underdense amorphous InGaZnO4 of density 5.53 g/cm³, O atom (bonded to 1 In and 2 Ga; 2.55 Å from the defect) at an O vacancy (charge +2; the missing O was bonded to 2 Ga and 3 Zn; nearest metals Zn at 2.1 Å, Ga at 2.2 Å, Zn at 2.4 Å, Zn at 2.4 Å and Ga at 2.8 Å) / DFT (r2SCAN) (remark: such values missed their lab check; a learned potential made the glass; includes a lasting rearrangement of the glass) / C_Q(¹⁷O): 4.98 MHz / EFG asymmetry parameter η: 0.84
amorphous GaZnO_x (Ga/Zn = 5/1), O atom (of a hydroxyl; neighbours Ga at 1.89 Å (which has 5 O), Ga at 1.90 Å (5 O); H at 1.004 Å; 1.0 Å from the defect) at interstitial H (charge +1; as a hydroxyl; nearest metals Zn at 2.4 Å, Ga at 2.6 Å, Ga at 2.6 Å, Zn at 2.8 Å and Zn at 2.8 Å) / HSE06 on r2SCAN geometries (remark: such values missed their lab check; a learned potential made the glass; the sign means little, as η is near 1) / C_Q(¹⁷O): 5.64 MHz / EFG asymmetry parameter η: 0.96
amorphous In-Ga-Zn oxide (In:Ga:Zn = 2:2:1), O atom (bonded to 3 Ga at 1.85 to 1.99 Å) (the higher in coupling of 2 such), defect-free, quenched sample 7 / DFT (r2SCAN) (remark: such values missed their lab check; a learned potential made the glass) / C_Q(¹⁷O): 5.71 MHz / EFG asymmetry parameter η: 0.43
amorphous oxide with a metal composition of In:Ga:Zn = 3:2:1, O atom (bonded to 3 In; 2.87 Å from the defect) at an O vacancy (charge 0; the missing O was bonded to 3 In and 1 Ga; nearest metals Ga at 1.4 Å, In at 1.8 Å, In at 2.3 Å, In at 2.9 Å and Ga at 3.7 Å) / DFT (r2SCAN) (remark: such values missed their lab check; a learned potential made the glass; the structure isn't a minimum in HSE06) / C_Q(¹⁷O): 5.74 MHz / EFG asymmetry parameter η: 0.35
amorphous InGaO_x (In/Ga = 1/1), O atom (bonded to 3 In and 1 Ga; 3.60 Å from the defect) at an O vacancy holding two H (charge +2; as one H on metal and a hydroxyl; the missing O was bonded to 1 In and 2 Ga; nearest metals In at 2.0 Å, Ga at 2.2 Å, Ga at 2.2 Å, Ga at 3.2 Å and In at 3.3 Å) / LAK on r2SCAN geometries (remark: such values missed their lab check; a learned potential made the glass; the structure isn't a minimum in HSE06) / C_Q(¹⁷O): 2.57 MHz
amorphous oxide with a metal composition of In:Ga:Zn = 1:1:2, O atom (bonded to 2 In and 2 Zn; 3.82 Å from the defect) at interstitial H (charge +1; as a hydroxyl; nearest metals Zn at 2.5 Å, Zn at 2.6 Å, Zn at 2.6 Å, Zn at 2.9 Å and Zn at 3.0 Å) / DFT (r2SCAN) (remark: such values missed their lab check; a learned potential made the glass; includes a lasting rearrangement of the glass) / C_Q(¹⁷O): 1.68 MHz / EFG asymmetry parameter η: 0.59
amorphous oxide with a metal composition of In:Ga:Zn = 2:1:1, O atom (bonded to 3 In; to 4 In without the defect; 2.98 Å from the defect) at an O vacancy (charge +2; the missing O was bonded to 3 In and 1 Zn; nearest metals Zn at 2.1 Å, In at 2.2 Å, In at 2.8 Å, In at 2.9 Å and Ga at 3.1 Å) / HSE06 on r2SCAN geometries (remark: such values missed their lab check; a learned potential made the glass; includes a lasting rearrangement of the glass) / C_Q(¹⁷O): 5.95 MHz
amorphous oxide with a metal composition of In:Ga:Zn = 1:3:6, O atom (bonded to 2 In and 1 Ga at 1.88 to 2.21 Å), melt-quench model no. 2, without defects / LAK on r2SCAN geometries (remark: such values missed their lab check; a learned potential made the glass; the sign means little, as η is near 1) / C_Q(¹⁷O): -1.83 MHz
amorphous In-Ga-Zn oxide (In:Ga:Zn = 1:2:1), O atom (bonded to 2 In, 1 Ga and 1 Zn; 3.05 Å from the defect) at interstitial H (charge +1; as a hydroxyl; nearest metals Ga at 2.4 Å, Zn at 2.7 Å, In at 2.7 Å, Ga at 2.8 Å and In at 3.0 Å) / HSE06 on r2SCAN geometries (remark: such values missed their lab check; a learned potential made the glass) / C_Q(¹⁷O): 2.58 MHz
amorphous oxide with a metal composition of In:Ga:Zn = 1:1:4, O atom (bonded to 2 In and 2 Zn at 1.98 to 2.31 Å), melt-quench model no. 3, without defects / LAK on r2SCAN geometries (remark: such values missed their lab check; a learned potential made the glass) / C_Q(¹⁷O): 2.10 MHz
amorphous In-Zn oxide (In:Zn = 1:1), O atom (bonded to 3 In and 1 Zn; 3.16 Å from the defect) at interstitial H (charge +1; as a hydroxyl; nearest metals Zn at 2.4 Å, In at 2.5 Å, Zn at 2.6 Å, In at 2.7 Å and Zn at 2.7 Å) / HSE06 on r2SCAN geometries (remark: such values missed their lab check; a learned potential made the glass; includes a lasting rearrangement of the glass) / C_Q(¹⁷O): 1.95 MHz
amorphous GaZnO_x (Ga/Zn = 1/2), O atom (bonded to 3 Zn; to 4 Zn without the defect; 2.11 Å from the defect) at interstitial H (charge -1; as H on metal; nearest metals Ga at 1.5 Å, Zn at 2.2 Å, Zn at 2.3 Å, Zn at 2.9 Å and Zn at 3.4 Å) / DFT (r2SCAN) (remark: such values missed their lab check; a learned potential made the glass; usually not the lowest form at this charge) / C_Q(¹⁷O): 4.11 MHz / EFG asymmetry parameter η: 0.32
amorphous In-Ga-Zn oxide (In:Ga:Zn = 1:3:2), O atom (bonded to 2 In and 1 Ga; 3.38 Å from the defect) at interstitial H (charge -1; as a hydroxyl; nearest metals Ga at 2.4 Å, In at 2.7 Å, In at 2.8 Å, Ga at 3.1 Å and Zn at 3.4 Å) / LAK on r2SCAN geometries (remark: such values missed their lab check; a learned potential made the glass; metals trap two of the electrons, and in HSE06 such forms are almost never as stable as charge +1) / C_Q(¹⁷O): 3.95 MHz
amorphous GaZnO_x (Ga/Zn = 1/1), O atom (bonded to 3 Ga; 2.86 Å from the defect) at interstitial H (charge +1; as a hydroxyl; nearest metals Ga at 2.2 Å, Zn at 2.4 Å, Zn at 2.5 Å, Zn at 2.6 Å and Ga at 2.7 Å) / LAK on r2SCAN geometries (remark: such values missed their lab check; a learned potential made the glass) / C_Q(¹⁷O): 4.50 MHz
amorphous InZnO_x (In/Zn = 1/5), O atom (bonded to 4 Zn; 2.62 Å from the defect) at an O vacancy (charge +2; the missing O was bonded to 4 Zn; nearest metals Zn at 1.9 Å, Zn at 2.0 Å, Zn at 2.1 Å, Zn at 2.5 Å and Zn at 2.9 Å) / HSE06 on r2SCAN geometries (remark: such values missed their lab check; a learned potential made the glass) / C_Q(¹⁷O): -1.97 MHz
In2O3 (amorphous), O atom (bonded to 3 In; 3.13 Å from the defect) at interstitial H (charge -1; as a hydroxyl; nearest metals In at 2.9 Å, In at 2.9 Å, In at 2.9 Å, In at 3.0 Å and In at 3.0 Å) / LAK on r2SCAN geometries (remark: such values missed their lab check; a learned potential made the glass; it may ionize in a larger cell; metals trap two of the electrons, and in HSE06 such forms are almost never as stable as charge +1; includes a lasting rearrangement of the glass) / C_Q(¹⁷O): 5.02 MHz
amorphous In-Zn oxide (In:Zn = 5:1), O atom (bonded to 4 In; 3.72 Å from the defect) at an O vacancy (charge 0; the missing O was bonded to 3 In; nearest metals In at 1.9 Å, In at 2.5 Å, In at 2.5 Å, In at 3.1 Å and In at 3.3 Å) / LAK on r2SCAN geometries (remark: such values missed their lab check; a learned potential made the glass; it may ionize in a larger cell) / C_Q(¹⁷O): 2.14 MHz
amorphous oxide with a metal composition of In:Ga:Zn = 3:1:1, O atom (of a hydroxyl; neighbours Zn at 2.14 Å (which has 4 O), In at 2.16 Å (6 O), In at 2.22 Å (6 O); H at 1.005 Å; 1.0 Å from the defect) at interstitial H (charge -1; as a hydroxyl; nearest metals Zn at 2.5 Å, Ga at 2.5 Å, Zn at 2.5 Å, In at 2.6 Å and In at 2.8 Å) / LAK on r2SCAN geometries (remark: such values missed their lab check; a learned potential made the glass; it may ionize in a larger cell; metals trap two of the electrons, and in HSE06 such forms are almost never as stable as charge +1; includes a lasting rearrangement of the glass; the sign means little, as η is near 1) / C_Q(¹⁷O): -3.16 MHz / EFG asymmetry parameter η: 0.88
amorphous oxide with a metal composition of In:Ga:Zn = 4:2:3, O atom (bonded to 2 In and 2 Zn at 1.93 to 2.38 Å), melt-quench model no. 1, without defects / DFT (r2SCAN) (remark: such values missed their lab check; a learned potential made the glass) / C_Q(¹⁷O): 2.12 MHz / EFG asymmetry parameter η: 0.46
amorphous In-Ga oxide (In:Ga = 1:2), O atom (bonded to 1 In and 2 Ga at 1.89 to 2.11 Å), defect-free, quenched sample 1 / DFT (r2SCAN) (remark: such values missed their lab check; a learned potential made the glass) / C_Q(¹⁷O): 4.57 MHz / EFG asymmetry parameter η: 0.81
amorphous In-Ga-Zn oxide (In:Ga:Zn = 3:1:2), O atom (bonded to 2 In and 1 Ga at 1.86 to 2.14 Å), defect-free, quenched sample 5 / LAK on r2SCAN geometries (remark: such values missed their lab check; a learned potential made the glass) / C_Q(¹⁷O): 5.14 MHz
amorphous In-Zn oxide (In:Zn = 1:2), O atom (bonded to 2 In and 2 Zn; 3.42 Å from the defect) at interstitial H (charge -1; as a hydroxyl; nearest metals Zn at 2.3 Å, Zn at 2.4 Å, Zn at 2.5 Å, In at 2.8 Å and Zn at 3.0 Å) / LAK on r2SCAN geometries (remark: such values missed their lab check; a learned potential made the glass; metals trap two of the electrons, and in HSE06 such forms are almost never as stable as charge +1) / C_Q(¹⁷O): 2.31 MHz
amorphous InGaO_x (In/Ga = 1/5), O atom (bonded to 3 Ga; 3.55 Å from the defect) at interstitial H (charge -1; as a hydroxyl; nearest metals Ga at 2.5 Å, Ga at 2.5 Å, Ga at 2.7 Å, Ga at 3.0 Å and Ga at 3.1 Å) / HSE06 on r2SCAN geometries (remark: such values missed their lab check; a learned potential made the glass; metals trap two of the electrons, and in HSE06 such forms are almost never as stable as charge +1; includes a lasting rearrangement of the glass) / C_Q(¹⁷O): 6.88 MHz
amorphous In-Ga oxide (In:Ga = 3:1), O atom (bonded to 2 In and 1 Ga; 1.77 Å from the defect) at interstitial H (charge -1; as a hydroxyl; nearest metals In at 2.6 Å, In at 2.8 Å, In at 2.8 Å, In at 2.9 Å and Ga at 3.0 Å) / HSE06 on r2SCAN geometries (remark: such values missed their lab check; a learned potential made the glass; the structure isn't a minimum in HSE06; it may ionize in a larger cell; metals trap two of the electrons, and in HSE06 such forms are almost never as stable as charge +1; includes a lasting rearrangement of the glass) / C_Q(¹⁷O): 5.21 MHz